Computed values

| Compound | Theory | Remark | Computed band gap of the dielectric [eV] |
|---|---|---|---|
| interface between a-Er0.7Al0.3O0.91N0.39 and 1L WSe2 | dielectric-dependent PBE0 | a learned potential made the glass; this method failed its lab check; 4f levels left out | 4.046 |
| interface between a-Ta0.7Dy0.3O2.2 and 4H-SiC | dielectric-dependent PBE0 | a learned potential made the glass; 4f levels left out | 5.837 |
| interface between a-Al0.9Ba0.1O1.45 and 1L MoSe2 | dielectric-dependent PBE0 | a learned potential made the glass; this method failed its lab check | 7.181 |
| amorphous La0.8Al0.2O1.29N0.14 on GaN | dielectric-dependent PBE0 | a learned potential made the glass | 4.173 |